Computed values

Crystal; Symmetry; System; Functional; Remark; Result
CaAg₂Se₂; I4/mmm; -; MS2; -; formation energy -0.74 eV per atom
L21 ZrRu₂Sn; -; -0.5% (001) biaxial strain; MACE-MPA-0 (machine-learned potential); without LO-TO splitting; highest zone-center phonon 214 cm⁻¹
WRu3; Pm-3m; -; DFT (PBEsol); without LO-TO splitting; highest zone-center phonon 198 cm⁻¹
BaPt₂Al₂; I4/mmm; -; DFT (r2SCAN); -; phonon-limited resistivity at 300 K 15.1 μΩ cm
ruthenium(III) oxide; Immm; -; hybrid DFT (HSE06); -; formation energy -0.63 eV per atom
Ca₃SeC₃; Cmmm; -; MS1; -; hole mass (harmonic mean over directions) 0.891 m_e
Fr₃OBr; P6₃/mmc; -; DFT (PBEsol); doubtful; hole mass (harmonic mean over directions) 1.554 m_e
CrAl2ScN; P4/mmm; -; PET-OMat-S (machine-learned potential); -; formation energy -0.14 eV per atom
NiMnCr4Se8; F-43m; -; DFT (PBEsol); "doubtful; without LO-TO splitting"; highest zone-center phonon 275 cm⁻¹
LaOH; F4̄3m; -; r²SCAN+D3(BJ); -; volume 15.1 Å³ per atom
magnesium sulfide; P6₃mc; -; HSEsol; -; theoretical smallest direct gap 4.399 eV
VMo4; R-3m; -; DFT (r2SCAN); -; "density of states within about 0.2 eV of the Fermi level 0.502 states/eV per atom; Drude plasma energy (mean over directions) 7.153 eV; Drude plasma energy (in the basal plane) 7.158 eV; Drude plasma energy (along c) 7.145 eV; resistivity times mean free path, ρλ (mean over directions) 7.814 10⁻¹⁶ Ω m²; resistivity times mean free path, ρλ (in the basal plane) 7.920 10⁻¹⁶ Ω m²"
Sr₂RuAlO₆; Fm3̄m; +0.5% (001) biaxial strain; MACE-MPA-0 (machine-learned potential); "not the ground state; without LO-TO splitting"; highest zone-center phonon 727 cm⁻¹
LaPdGaSn; R3m; at the lattice parameters of LaPdGaAl; DFT (r2SCAN); -; "mean distance to the nearest neighbour 2.708 Å; mean distance from the Sn site to its 6 nearest neighbours 2.800 Å"
indium phosphide; -; +1.2% [110]/[001] shear strain; WC; -; "energy relative to the unstrained cell 0.492 meV/atom; shear stress 0.515 GPa"
KHClI; Pm; -; hybrid DFT (HSE06); -; volume 38.8 Å³ per atom